* SiO2(101) surface (α-cristobalite) bearing 4.9 OH/nm² as single silanols, reaction O-Hf(NEtMe)3* + AcOH → O-Hf(NEtMe)2(OAc)* + HNEtMe (co-reactant's ligand exchange; following O-H* + Hf(NEtMe)4 → O-Hf(NEtMe)3* + HNEtMe; the grafted Hf is bonded to one O and one OH of the surface), cell cross-section 1.63 nm² parallel to the surface: ωB97M-V//r2SCAN+rVV10 (remark: r2SCAN+rVV10 missed its lab check on barriers; a higher saddle may lie on the way; a lower path may exist; the saddle may be that of another motion) energy barrier measured from the adsorbed state 0.79 eV
* amorphous multicomponent oxide with In, Ga and Zn cations in a mole ratio of 3:1:1, O atom (bonded to 3 In; 3.35 Å from the defect) at interstitial H (charge +1; as a hydroxyl; nearest metals In at 2.5 Å, Ga at 2.6 Å, Zn at 2.6 Å, In at 2.6 Å and In at 2.7 Å): HSE06 on r2SCAN geometries (remark: such values missed their lab check; a learned potential made the glass) ¹⁷O quadrupole coupling C_Q (eQV_zz/h) 4.67 MHz
* monoclinic HfO2(-111), initially bare, with 3.1 HCl per nm² added, recoil ejection of HfCl from the surface, whole HfCl group kicked along the outward surface normal, 5 Hf–O bonds to the surface, group's Hf atom 2.47 Å below the topmost atom, 1.31 nm² cell, 0 K: r2SCAN molecular dynamics (remark: not checked against measurements) estimated outward translational kinetic energy of emitted HfClO2 far from the surface, given a recoil of 25.35 eV 0.21 eV, estimated outward translational kinetic energy of emitted HfClO2 far from the surface, given a recoil of 26.74 eV 1.91 eV, estimated outward translational kinetic energy of emitted HfClO2 far from the surface, given a recoil of 28.49 eV 3.51 eV
* one Si atom on free-standing graphene with a V6 pore formed by removing one hexagonal ring: HSE06-D3(BJ) on r2SCAN+rVV10 geometries (remark: barely checked against measurements) adsorption energy at the most favorable site (isolated-atom reference, positive if exothermic) 7.22 eV, lowest-energy-site energy relative to adsorption on the pristine layer -6.68 eV
* gas-phase reaction Rh(hfac)(CO) + HCl → RhH(hfac)Cl(CO), hfac: hexafluoroacetylacetonate: ωB97X-D3(BJ) entropy of the singlet transition state for step 2 of 2 relative to the separated reactants at 298 K and 1 bar -146.2 J/(mol K), ZPE(TS) − ΣZPE(separated reactants) for step 2 of 2 on the singlet path 1.3 kJ/mol
* amorphous Al2O3 with 7.2 OH per nm², N atom (in C16H41HfN4; bonded to 2 C and Hf; one of 3 alike) of reacted Hf(NEt2)4 (turned into C16H41HfN4 (with H from the slab, on O)), coverage 0.45 per nm²: r2SCAN ΔSCF on r2SCAN+rVV10 geometries (remark: not checked against measurements; one small patch, and a learned potential made the glass; the surface is metastable, as it has a lower form; other products may be lower) ΔBE N 1s vs. TDEAH(g), N bonded to 2 C and Hf -0.30 eV, initial-state part of the N 1s shift (relative to N bonded to 2 C and Hf in gaseous Hf(NEt2)4) 0.16 eV, final-state (screening) part of the N 1s shift (relative to N bonded to 2 C and Hf in gaseous Hf(NEt2)4) -0.46 eV
* cubic OsSi in #221, free-standing 0.76 nm thick (111) film, 9 atomic planes, top and bottom surfaces terminated by silicon: r2SCAN (remark: not checked against measurements) excess energy with respect to bulk at 0 K with diamond-cubic silicon as the reference for surplus atoms 0.324 eV/atom, surface energy per nominal area at 0 K (excess atoms referenced to diamond-cubic Si) 1.56 J/m^2
* B in fcc Rh: grain-boundary diffusion, Σ9 (221)[1-10] symmetric tilt: RPBE (remark: the same calculation in r2SCAN missed its lab check) interstitial B migration energy along [1-10] 0.34 eV, interstitial B migration energy along [11-4] 2.18 eV
* loss of one H atom from adsorbed MoO(OH)Br2 to the surface, forming MoO2Br2* and H*, on Si-terminated Mo5Si3(110): harmonic transition-state theory on optB88-vdW//rev-vdW-DF2 (remark: the same calculation in rev-vdW-DF2 missed its lab check on barriers; the barrier may be too low, as DFT didn't follow the whole path) log10 kf(200 °C) in s⁻¹ 0.1, log10 kf(300 °C) in s⁻¹ 2.3, log10 kf(400 °C) in s⁻¹ 3.9, log10 kb (s⁻¹ per site, unit coverages) at 300 °C 3.3
* gaseous CoH(cod), name: (1,5-cyclooctadiene)hydridocobalt: ωB97X-D3(BJ) (remark: a ground state's spin is unsure) Hirshfeld charge of the cobalt atom 0.07 e, Hirshfeld (stockholder) charge of the terminal H directly attached to the central Co -0.23 e, Hirshfeld partial charge on the 1,5-cyclooctadiene 0.17 e, Hirshfeld ρs(Co) 2.06, spin population (Hirshfeld) of the terminal hydrogen attached to the central cobalt 0.00, Hirshfeld spin population on the 1,5-cyclooctadiene ligand -0.06
* cubic Mo in #229, Cu-F pair (Cu on Mo's site and F off-centre on a vacant Mo site), supercell with 108 lattice sites: RPBE on rescaled r2SCAN geometries (remark: not checked against measurements; may include binding to the vacancy beside F; the interaction reaches far, so further shells and periodic images may matter; only an order of magnitude, with no vibrational entropy) log₁₀ Keq for the pairing reaction X + Y ⇌ XY at 100 °C (dilute limit, concentrations normalized per host atom) 7.5, log₁₀ Keq for the pairing reaction X + Y ⇌ XY at 400 °C (dilute limit, concentrations normalized per host atom) 4.4
* tetragonal GeO2, Ba-for-Ge substitution: HSE06 (remark: the host's gap may be too narrow) acceptor level (0/−) above Ev 1.19 eV, acceptor level (0/−) below Ec 2.59 eV, double acceptor level (−/2−) above Ev 1.96 eV, double acceptor level (−/2−) below Ec 1.82 eV
* gaseous RhCp(NCMe), name: (acetonitrile)(cyclopentadienyl)rhodium: binary-encounter-Bethe (BEB) theory on G0W0 levels//ωB97X-D3(BJ) (remark: not checked against measurements) Maxwell-averaged electron ionisation rate coefficient ⟨σv⟩ at Te = 2 eV 1.4e-15 m³/s, Maxwell-averaged electron ionisation rate coefficient ⟨σv⟩ at Te = 3 eV 8.5e-15 m³/s, Maxwell-averaged electron ionisation rate coefficient ⟨σv⟩ at Te = 5 eV 4.4e-14 m³/s, Maxwell-averaged electron ionisation rate coefficient ⟨σv⟩ at Te = 10 eV 2e-13 m³/s
* cubic AlAs in #216, recoiling As atom, struck atom bonded to 4 Al, 18.8 eV transferred, single event, 144 atoms per cell, 0 K, initial momentum along [0.32 -0.48 1], 26° off the direction to a bonded atom, Al lying 2.2 Å downrange at a lateral offset of 1.1 Å: PBEsol on r2SCAN geometries (remark: not checked against measurements) stored energy E_stored of the displacement damage after structural relaxation 4.61 eV
* amorphous multicomponent oxide with In, Ga and Zn cations in a mole ratio of 4:2:3, O atom (bonded to 3 In and 1 Zn; 3.50 Å from the defect) at an O vacancy holding one H (charge -1; as H on metal; the missing O was bonded to 3 In and 1 Zn; nearest metals In at 2.0 Å, In at 2.0 Å, Zn at 2.3 Å, In at 2.7 Å and Zn at 3.2 Å): HSE06 on r2SCAN geometries (remark: such values missed their lab check; a learned potential made the glass; it may ionize in a larger cell; metals trap two of the electrons, and in HSE06 such forms are almost never as stable as charge +1) ¹⁷O quadrupole coupling C_Q (eQV_zz/h) 2.45 MHz
* initially bare Si(100), with buckled dimers (p(2×2)), then modified (added HBr: 3.4 per nm²), recoil ejection of H from the surface, kick along the outward normal to the H atom, which has 1 H-Si bond to the surface and lies 0.62 Å below the highest atom, 1.18 nm² cell at 0 K, one trajectory after a recoil of 3.719 eV: r2SCAN molecular dynamics mag. moment on the H (atomic spheres, 2.13 fs) 0.00 μB, mag. moment on the H (atomic spheres, 4.96 fs) 0.00 μB, mag. moment on the H (atomic spheres, 9.25 fs) 0.33 μB, mag. moment on the H (atomic spheres, 15.35 fs) 0.36 μB